First-principles data

formula  space group  system  theory  remark  result
ordered In0.5Al0.5Se0.75S0.25  Cm, no. 8  -  DFT-r2SCAN  -  ΔE_f -0.83 eV atom⁻¹
TaW2Mo  -  (010) film, about 11 Å thick (on the ordered crystal's own axes)  MS-PBEl  -  E_vac − E_F 4.63 eV
Heusler TiCo2Al  Fm-3m, no. 225  Zr replacing Ti (Zr_Ti), substitution level 1/8  DFT-PBEsol  -  ΔE_sub 0.59 eV
AlInGa6Te6Se2  Cm  -  rev-vdW-DF2  doubtful: the gap is so narrow that the bands may be inverted  harmonic mean of the directional hole effective masses 0.150 m_0